{"formula": "tetragonal intermetallic NiRu", "sg": "P4/mmm, tetragonal", "case": "(101) slab, film thickness 10.5 Å", "xc": "r2SCAN+rVV10", "remark": "doubtful: it includes the strain energy of another functional's geometry", "surface energy [J m-2]": 2.61}
{"formula": "orthorhombic titanium silicide (TiSi)", "sg": "Cmmm, orthorhombic", "case": "(010) slab, film thickness 12.5 Å", "xc": "DFT-PBE", "surface energy [J m-2]": 1.13}
{"formula": "rock-salt ZnO", "sg": "Fm-3m", "case": "(110) surface, 10.7 Å film", "xc": "PBE+D3", "remark": "doubtful: it includes the strain energy of another functional's geometry", "surface energy [J m-2]": 1.81}
{"formula": "rhombohedral silver indium telluride (AgInTe2)", "sg": "R3m, rhombohedral", "case": "(11-20) slab, film thickness 7.0 Å", "xc": "PET-MAD-S 1.6 (machine-learned potential)", "surface energy [J m-2]": 0.24}